Mo (No. 229), Ti-P pair (Ti on Mo's site and P on Mo's site), 108-site supercell, pair separation 3.03 Å, lattice-site separation 3.15 Å, 4 common host neighbors
functional: r²SCAN
d_min(P-Mo): 2.69 Å
displacement of P from the ideal lattice site: 0.07 Å